An As atom (bonded to 3 H, and to Hf of the surface) of intact adsorbed AsH3 on amino-functionalized (001) facet of monoclinic-phase HfO2, carrying 3.8 NH2 bridges and 3.8 OH bridges per nm² (adsorbed at an areal density of 0.95/nm²) was studied in HSE06 ΔSCF on r2SCAN+rVV10 geometries (remark: its lab check passed, but had no case like this; the surface is metastable, as it has a lower form; its calibration, in a metal, may not carry over), where its As 3d5/2 binding energy (referenced to the vacuum level of the adsorbate-free surface, calibrated to one measured line) equals 47.91 eV.

Within r2SCAN ΔSCF on r2SCAN+rVV10 geometries, a C atom (bonded to H and 2 C, and to Ti of the surface; one of 4 alike) of intact adsorbed HfCp(NMe2)3 on clean (001)-oriented C54 TiSi2 surface (adsorbed at an areal density of 0.64/nm²) (remark: not checked against measurements; the thin slab distorts; the surface is metastable, as it has a lower form; partly dissociated, with a bond stretched by over 18%; at best metastable, as a reacted form is lower) is found to have a core-level C 1s binding-energy shift (relative to C bonded to H, 2 C and Hf in gaseous HfCp(NMe2)3, after adding the adsorbate-free surface's work function) of -1.63 eV, an initial-state part of the C 1s shift (relative to C bonded to H, 2 C and Hf in gaseous HfCp(NMe2)3, after adding the adsorbate-free surface's work function) of 0.67 eV and a final-state (screening) part of the C 1s shift (relative to C bonded to H, 2 C and Hf in gaseous HfCp(NMe2)3, after adding the adsorbate-free surface's work function) of -2.30 eV.

The reaction O-H* + Ge(OEt)4 → O-Ge(OEt)3* + EtOH (first ligand exchange) on α-cristobalite SiO2(101) with 4.9 single silanols per nm² (1.63 nm² cell) was studied in transition-state theory on r2SCAN+rVV10 (remark: this method missed its lab check on barriers), where its log10 of the first-order rate constant in s⁻¹ for barrier crossing from the adsorbed state at 100 °C equals 2.6, its log10 of the first-order rate constant in s⁻¹ for barrier crossing from the adsorbed state at 200 °C equals 4.6, its log10 of the first-order rate constant in s⁻¹ for barrier crossing from the adsorbed state at 300 °C equals 5.9 and its log10 of the first-order rate constant in s⁻¹ for barrier crossing from the adsorbed state at 400 °C equals 6.8.

A complex of the N vacancy and a Hf-for-Al substitution in wurtzite AlN (P6_3mc, No. 186) (overall spin moment 2 μB when the defect charge is 0, 1 μB when it is -1) was studied in DD-r2SCAN (remark: such values missed their lab check), where its photoluminescence linewidth at 0 K for recombination of a conduction-band electron with the defect in charge state 0 equals 0.51 eV and its free-to-bound emission linewidth at 0 K (hole capture in charge state -1) equals 0.53 eV.

An O atom (bonded to 2 In and 2 Zn; 3.31 Å from the defect) at an O vacancy (charge +2; the missing O was bonded to 1 Ga and 3 Zn; nearest metals Zn at 1.7 Å, Zn at 2.4 Å, Ga at 2.4 Å, Zn at 3.0 Å and Ga at 3.3 Å) in a-In–Ga–Zn–O with cation ratio In:Ga:Zn = 1:1:2 was studied in r2SCAN meta-GGA (remark: such values missed their lab check; a learned potential made the glass; includes a lasting rearrangement of the glass; the sign means little, as η is near 1), where its nuclear quadrupole coupling constant C_Q of ¹⁷O equals 1.15 MHz and its EFG asymmetry parameter η equals 0.92.

Within HSE06 hybrid DFT, a complex of a C-for-O substitution and a Be-for-Ga substitution in beta-Ga2O3 (charge 0, spin 1/2, on the Ga site with 4 O at a mean 1.84 Å and the O site with 3 Ga at a mean 1.87 Å, about C1 symmetry, nucleus: O with 1 C at 1.47 Å and 3 Ga at 1.99 to 2.23 Å, 1.47 Å from the atom with the most spin) (remark: this charge is never the stable one) is found to have a PAW-sphere p spin population of the atom of 0.028 electrons.

Within r2SCAN meta-GGA, an ordered alloy with Re substituting for 1 of 16 Mo atoms in Mo (Im-3m, No. 229) (charge-neutral Mo15Re cell with Pm-3m symmetry, uniaxial tensile loading along [100], all other stress components relaxed to zero) (remark: not checked against measurements; earlier instabilities weren't tested) is found to have an ideal tensile strength (ITS, first local maximum in true stress) of 30.6 GPa, an ε_eng at peak tensile stress of 12.5 % and a relative change in theoretical tensile strength σth vs. the pure host of -3.0 %.

Within r2SCAN meta-GGA, a Ga atom (bonded to 4 O; 1.81 Å from the defect) at an O vacancy (charge +2; the missing O was bonded to 2 Ga and 1 Zn; nearest metals Ga at 1.8 Å, Zn at 2.4 Å, Ga at 2.5 Å, Ga at 3.2 Å and Ga at 3.5 Å) in amorphous Ga-Zn-O with Ga:Zn = 5:1 (remark: not checked against measurements; a learned potential made the glass; without the cell's charged background, about 0.2 eV higher per unit of positive charge; with the core hole its sign may differ) is found to have a ΔEB(Ga 1s, initial state) with respect to the pristine-film Ga average of 0.68 eV and a change in the atom's initial-state Ga 1s binding energy on introducing the defect of 0.45 eV.

Within r2SCAN+rVV10, the etch step F2(g) → F (on the site's own Si and its neighbour Si) + F (on the site's own Si), with the surface's Si-Si (the named bond) parted (the first reaction of F2 near the Si-Si chain bond of (*Si)(*SiF)SiF2; once the site has reacted with 1 F2) on F-terminated Si(110) (one F per surface Si atom) (1.25 nm² surface cell) (remark: not checked against measurements) is found to have an energy change on adsorption of the intact reactant (negative if bound) of -0.17 eV and an energy of reaction (infinitely separated reactants to product) of -7.20 eV.

Within BEEF-vdW on rev-vdW-DF2 geometries, an ordered monolayer of the sulfonic acid C6H6O3S (R-SO3H → RSO3* + ½ H2, R = phenyl) on bare Ag(111) substrate (coverage 4.63 molecules nm⁻², 2 per surface cell) (remark: not checked against measurements) is found to have an energy of reaction per attached molecule starting from the unfunctionalised substrate and the gas (negative if downhill) of -0.83 eV and a work function of the bare surface of 4.65 eV.

Within HSE06 on r2SCAN geometries, an O atom (bonded to 3 In and 1 Zn; 3.20 Å from the defect) at interstitial H (charge -1; as a hydroxyl; nearest metals In at 2.6 Å, In at 2.7 Å, In at 3.2 Å, In at 3.2 Å and In at 3.4 Å) in amorphous In-Zn-O with In:Zn = 1:1 (remark: such values missed their lab check; a learned potential made the glass; it may ionize in a larger cell; metals trap two of the electrons, and in HSE06 such forms are almost never as stable as charge +1) is found to have a nuclear quadrupole coupling constant C_Q of ¹⁷O of 1.72 MHz.